According to r2SCAN meta-GGA, Pb3SnSe2Te2 in R3m, rhombohedral (remark: doubtful) has a hole mass (harmonic mean over directions) of 0.118 m_e.